Calculated properties

Crystal	Space group	Case	Functional	Remark	Result
rhombohedral Al2GaIn2As5	R3m, #160	-	DFT (PBE)	-	lattice constant a 4.182 Å; lattice constant c 51.34 Å; density 4.662 g/cm³; mean distance to the nearest neighbour 2.529 Å; shortest distance between two atoms 2.472 Å
θ-TaN	P-6m2, #187	(11-20) slab, slab thickness = 8.8 Å	LDA (VWN)	doubtful: it includes the strain energy of another functional's geometry	surface energy 3.6 J/m2
trigonal ordered InAs0.5P0.5	P3m1, #156	(11-20) slab, slab thickness = 4.2 Å	BLYP	-	calculated band gap 1.9 eV
GaAl2	C2/m	(100) surface, 14.0 Å film	r2SCAN+D3(BJ)	doubtful: it includes the strain energy of another functional's geometry	surface energy 0.9 J/m2
orthorhombic InS	Pnnm, #58	arsenic at the sulfur position, 12.5% As-doped	DFT (PBEsol)	doubtful: the moment doesn't fit the electron count, so bands are partly filled on this k-mesh	net spin moment of the cell 0.585 μB; largest spin moment on one atom 0.149 μB
trigonal Si2CGe	P3m1, #156	(11-20) slab, slab thickness = 8.5 Å	DFT (PBEsol)	-	surface energy 0.4 J/m2
Au	-	thin film exposing the (111) face, film thickness ~12 Å	r2SCAN meta-GGA	-	work function 5.2 eV
orthorhombic ordered W0.25Mo0.75C	Imm2, #44	-	DFT (PBEsol)	-	lattice constant a 2.893 Å; lattice constant b 11.24 Å; lattice constant c 5.011 Å